First-principles data

LDA predicts that perovskite SrSnO3 ((111) film at +2% biaxial strain, space group P21/c, pseudocubic axes a ≤ b ≤ c, single domain at 0 K and fixed strain) (remark: not checked against measurements) has a smallest eigenvalue of the static dielectric tensor of 15.3, a middle eigenvalue of the static dielectric tensor of 17.0 and a static dielectric constant ε_s (largest principal component) of 18.5. LDA gives anatase TiO2 with 1 Pb for Ti and 2 Ta for Ti in 8 formula units (lowest arrangement found, stress-free, space group P2, the ideal anatase cell's axes a ≤ b, single domain at 0 K and fixed strain) (remark: the same calculation in r2SCAN+rVV10 missed its lab check; functionals disagree on how polar it is; one mode may be slightly unstable) a smallest eigenvalue of the static dielectric tensor of 22.8, a middle eigenvalue of the static dielectric tensor of 39.8 and a static dielectric constant ε_s (largest principal component) of 41.5. r2SCAN+rVV10 with PBEsol's Born charges and ε∞ gives SrZrO3 (perovskite, 8 f.u. cell, 2 Ba in place of Sr) (single SQS cell clamped at its stress-free shape and volume, P21/m space group, pseudocubic setting with a ≤ b ≤ c, one domain, T = 0 K) (remark: this method missed its lab check) a smallest eigenvalue of the static dielectric tensor of 32.8, a middle eigenvalue of the static dielectric tensor of 38.7 and a static dielectric constant ε_s (largest principal component) of 42.1. LDA predicts that a rutile cell of 8 TiO2 formula units with substitution of 2 In for Ti and 2 F for O (lowest arrangement found, stress-free, space group Amm2, the ideal rutile cell's axes a ≤ b, single domain at 0 K and fixed strain) (remark: the same calculation in r2SCAN+rVV10 missed its lab check; undoped rutile TiO2 comes out much too soft) has a smallest eigenvalue of the static dielectric tensor of 19.9, a middle eigenvalue of the static dielectric tensor of 37.3 and a static dielectric constant ε_s (largest principal component) of 88.2. GGA-PBEsol predicts that a periodic (001) heterostructure of rutile-structured TiO2 and SiO2 (1 and 1 cation planes in turn, stress-free, space group Cmmm, the ideal rutile cell's axes a ≤ b, single domain at 0 K and fixed strain) (remark: the same calculation in r2SCAN+rVV10 missed its lab check; functionals disagree over twofold along one direction; undoped rutile TiO2 comes out much too soft) has a smallest eigenvalue of the static dielectric tensor of 20.7, a middle eigenvalue of the static dielectric tensor of 34.1 and a static dielectric constant ε_s (largest principal component) of 415. GGA-PBEsol predicts that anatase TiO2 ((101) film at -3% biaxial strain, space group C2/m, the ideal anatase cell's axes, single domain at 0 K and fixed strain) (remark: the same calculation in r2SCAN+rVV10 missed its lab check) has a smallest eigenvalue of the static dielectric tensor of 23.4, a middle eigenvalue of the static dielectric tensor of 38.4 and a static dielectric constant ε_s (largest principal component) of 68.1. GGA-PBEsol predicts that rutile TiO2 with 1 Pb for Ti and 2 F for O in 8 formula units (lowest arrangement found, stress-free, space group Imm2, the ideal rutile cell's axes a ≤ b, single domain at 0 K and fixed strain) (remark: the same calculation in r2SCAN+rVV10 missed its lab check; undoped rutile TiO2 comes out much too soft) has a smallest eigenvalue of the static dielectric tensor of 15.0, a middle eigenvalue of the static dielectric tensor of 36.3 and a static dielectric constant ε_s (largest principal component) of 57.9. r2SCAN+rVV10 with PBEsol's Born charges and ε∞ predicts that rutile TiO2 with 1 Ti replaced by Al and 1 by V in a supercell of 8 formula units (configuration: lowest energy found, geometry: stress-free, space group: P1, axes: ideal rutile with a ≤ b, single domain, 0 K, fixed strain) (remark: this method missed its lab check; the cell is polar, so this may be a frozen ferroelectric's response; undoped rutile TiO2 comes out much too soft) has a smallest eigenvalue of the static dielectric tensor of 51.4, a middle eigenvalue of the static dielectric tensor of 53.7 and a static dielectric constant ε_s (largest principal component) of 66.2. GGA-PBEsol predicts that a periodic (111) heterostructure of alternating SrTiO3 and SrSnO3 perovskite layers (alternating 3 and 1 cation layers, zero-stress cell, space group C2/m, pseudocubic axes a ≤ b ≤ c, single domain, 0 K, constant strain) (remark: the same calculation in r2SCAN+rVV10 missed its lab check; its symmetry isn't settled; omits the quantum motion that keeps real SrTiO3 non-polar) has a smallest eigenvalue of the static dielectric tensor of 62.5, a middle eigenvalue of the static dielectric tensor of 138 and a static dielectric constant ε_s (largest principal component) of 253. LDA gives a SrTiO3-based perovskite alloy with 1 In on the Ti sublattice and 1 F on the O sublattice per 4 formula units (most stable configuration found, fully relaxed, P1 symmetry, pseudocubic a ≤ b ≤ c, clamped single-domain values at 0 K) (remark: the same calculation in r2SCAN+rVV10 missed its lab check; the cell is polar, so this may be a frozen ferroelectric's response; omits the quantum motion that keeps real SrTiO3 non-polar) a smallest eigenvalue of the static dielectric tensor of 56.6, a middle eigenvalue of the static dielectric tensor of 68.2 and a static dielectric constant ε_s (largest principal component) of 91.3. GGA-PBEsol gives SrTiO3 (perovskite, 4 f.u. cell, 1 Ba in place of Sr) ((110) film clamped to the lattice of SrRuO3, space group Pm, pseudocubic axes a ≤ b, single domain at 0 K and fixed strain) (remark: the same calculation in r2SCAN+rVV10 missed its lab check; functionals disagree over twofold along one direction; functionals give different space groups; for one orientation of the dopants; the cell is polar, so this may be a frozen ferroelectric's response; omits the quantum motion that keeps real SrTiO3 non-polar) a smallest eigenvalue of the static dielectric tensor of 96.1, a middle eigenvalue of the static dielectric tensor of 156 and a static dielectric constant ε_s (largest principal component) of 500. r2SCAN+rVV10 with PBEsol's Born charges and ε∞ gives rutile-type TiO2 with 2 substitutional Al on the Ti sublattice and 1 vacancy on the O sublattice per 16-formula-unit cell (lowest arrangement found, (101) film at 0% biaxial strain, space group Fmm2, the ideal rutile cell's axes, single domain at 0 K and fixed strain) (remark: this method missed its lab check; a very soft mode makes the permittivity uncertain normal to the film; functionals give different space groups; for one orientation of the dopants; the cell is polar, so this may be a frozen ferroelectric's response; undoped rutile TiO2 comes out much too soft) a smallest eigenvalue of the static dielectric tensor of 63.2, a middle eigenvalue of the static dielectric tensor of 128 and a static dielectric constant ε_s (largest principal component) of 930.